- AsBaK in No. 216, gap: HSE06, wavelength: 589, thickness: 500: r2SCAN+rVV10 calculated Kane energy at the minimum direct band gap 0.04 eV